Formula, System, Theory, Remark, Ru 3d5/2 binding energy shift relative to the substrate peak [eV]
clean (110) surface of RuAl, "surface Ru atom (bonded to 6 Al and 4 Ru, and to Si and Cl of the adsorbate; 0.2 Å above the adsorbate-free surface's top heavy atom; one of 2 alike) beside reacted SiMe2Cl2 (split into C2H6Si (on Ru) and 2 × Cl (on Al and Ru)), adsorbate coverage of 1.00 per nm²", PBEsol ΔSCF on r²SCAN+rVV10 geometries, "its lab check passed, but had no case like this; other products may be lower", 0.27